In experiments on unstrained ZnS (zincblende, F-43m), the band gap is 3.68 eV (300 K). When 10H-ZnS (+1.5% [11-20]/[1-100] shear strain) is calculated with r2SCAN, the calculated minimum direct band gap is 2.698 eV.
We ran BEEF-vdW on Zr3S2Se2Te2 [P-3m1] (+2% equibiaxial strain in (0001)) (remark: doubtful: the gap is so narrow that the bands may be crossed or inverted) and found that its calculated minimum direct band gap is 0.419 eV.
When pyrite PtN2 (+1.6% (001) biaxial strain, out-of-plane dimension fixed) is calculated with r2SCAN, the calculated minimum direct band gap is 1.522 eV.
When B5PAs3Sb [R3m] (+3% (10-10) biaxial strain, out-of-plane dimension fixed) is calculated with HSE06, the calculated minimum direct band gap is 2.058 eV, the strain-induced change in total energy is 27.59 meV atom⁻¹ and the average in-plane stress (tensile positive) is 9.906 GPa.
As measured, CaSe (NaCl structure, Fm-3m) has a smallest direct gap of 4.9 eV (2 K, at X). When CaSe [P63/mmc] is calculated with B1WC, the calculated minimum direct band gap is 3.459 eV.
We ran HSE06+D3(BJ) on C8H8BrNO2 [P21] and found that its calculated minimum direct band gap is 3.510 eV.
We ran PBE0@PBE on Pb2ZrSnO6 [Pm] and found that its calculated minimum direct band gap is 4.511 eV.
When C4Br2F6Te [C2/c] (at 4.5 GPa) is calculated with HSE06+D3, the calculated minimum direct band gap is 3.292 eV.